## reaction Ru(Me-amd)2(CO)2* → Ru(CH3NC(CH3)NCH2)(Me-amd)(CO)2* + H* on Ru(0001) precovered with 15.7 Zn per nm², 1.59 nm² cell, Me-amd: N,N'-dimethylacetamidinate
rev-vdW-DF2 results
remark: this method missed its lab check on clean surfaces' barriers; the clean surface was searched harder than the layer; it binds differently on the clean surface
ΔEa,app (covered − clean), with gas-phase reference states: 5.02 eV